Within BEEF-vdW, KLaTi2O6 (potassium lanthanum titanium oxide) (Imm2) is found to have a hole mass (harmonic mean over directions) of 2.617 m_e.
Within DFT-LDA, Li2TiI6 (lithium titanium iodide) (R-3) is found to have a hole mass (harmonic mean over directions) of 0.394 m_e, a shear modulus (Hill average) of 13.46 GPa, a Young's modulus (Hill average) of 33.61 GPa, an elastic constant C11 of 46.13 GPa and an elastic constant C12 of 13.64 GPa.
Within optB88-vdW, Ag2CdI4 (silver cadmium iodide) (P-42m) is found to have a hole mass (harmonic mean over directions) of 0.641 m_e, a shear modulus (Hill average) of 5.06 GPa, a Young's modulus (Hill average) of 13.91 GPa, an elastic constant C11 of 21.17 GPa and an elastic constant C12 of 14.61 GPa.
Within r2SCAN meta-GGA, Al3AsSb2 (Imm2) is found to have a hole mass (harmonic mean over directions) of 0.227 m_e.
Within r2SCAN meta-GGA, Cd8S6TeSe (Pm) is found to have a hole mass (harmonic mean over directions) of 0.391 m_e.
KAgZn3O4 (potassium silver zinc oxide) (Cm) was studied in r2SCAN+D4 (remark: doubtful), where its hole mass (harmonic mean over directions) equals 1.089 m_e.
Sc3InY2N6 (scandium indium yttrium nitride) (P3m1) was studied in TASK, where its hole mass (harmonic mean over directions) equals 0.641 m_e.
SnMg2SiP4 (I-4) was studied in rVV10, where its hole mass (harmonic mean over directions) equals 0.437 m_e, its shear modulus (Hill average) equals 30.66 GPa, its Young's modulus (Hill average) equals 79.18 GPa, its elastic constant C11 equals 94.65 GPa and its elastic constant C12 equals 46.67 GPa.
ScIn2AlN4 (P2/m) was studied in DFT-LDA, where its hole mass (harmonic mean over directions) equals 0.446 m_e.
Within WC, ScGaAl2N4 (scandium gallium aluminum nitride) (Cmmm) is found to have a hole mass (harmonic mean over directions) of 0.597 m_e.
Within r2SCAN+D3(BJ), Cd3HgSeTe3 (R3m) is found to have a hole mass (harmonic mean over directions) of 0.137 m_e.
Within PBEsol+D3, ZnInGaSe4 (I-4) is found to have a hole mass (harmonic mean over directions) of 0.262 m_e.